According to optB88-vdW//rev-vdW-DF2, SiH2CH3 adsorbed on Si-terminated MnP-type RhSi(011) (axes b < a < c) precovered with 4.4 CH2CHCH2 per nm² (1.58 nm² of surface per periodic cell) (remark: the same calculation in rev-vdW-DF2 missed its lab check on clean surfaces) has a formation energy (against CH4(g), SiH4(g) and H2(g)) of -0.04 eV and a change in adsorption energy from the clean surface (positive if weaker) of 0.89 eV.
At the HISS level, a Ga vacancy near the GaN(0001)/HfO₂ interface (depth 6.1 Å in GaN, interface 1, Ga-polar (0001) surface of GaN facing HfO₂, 4 N first neighbours, Fermi level at GaN VBM, relative to α-Ga) (remark: one site in one model; a hybrid's energy for a metal is a doubtful reference; not checked against measurements) shows a formation energy (charge 0) of 8.01 eV and a formation energy (charge -1) of 9.82 eV.
At the RPBE//rev-vdW-DF2 level, the HCOO adsorbate on Ir(211) precovered with ethylcyclopentadienyl at an areal density of 1.6 nm⁻² (1.82 nm² of surface per periodic cell) (remark: the same calculation in rev-vdW-DF2 missed its lab check on clean surfaces) shows a formation energy (against H2O(g), CH4(g) and H2(g)) of 1.28 eV.
According to PBEsol on r2SCAN geometries, a neutral V_Si center in ruthenium monosilicide (space group Pm3̄m) (Δμi ≤ 0 and vacancy E_f ≥ 0 as the only bounds on the rich limits, no limits from other compounds) (remark: not checked against measurements) has a formation energy (Ru-rich) of 0.00 eV and a formation energy (Si-rich) of 0.92 eV.